First-principles data

Formula  Symmetry  System  Theory  Density of states within about 0.2 eV of the Fermi level [states/eV per atom]  Spin polarisation near the Fermi level [%]  Largest spin moment on one atom [μB]
Co3Ni  No. 194  at 8 GPa  r2SCAN  0.501  -51.16  1.809